DFT results

r2SCAN meta-GGA gives tetragonal KN3 an electron density-of-states effective mass of 1.3 mₑ, a conduction band effective density of states N_c at 300 K of 3.6e+19 cm⁻³, an energy distance from the lowest conduction band to the next of 0.12 eV, an effective mass of a hole (m*_h) of 1.9 mₑ, a valence band DOS mass of 2.5 mₑ and an effective density of states in the valence band at 300 K of 1e+20 cm⁻³.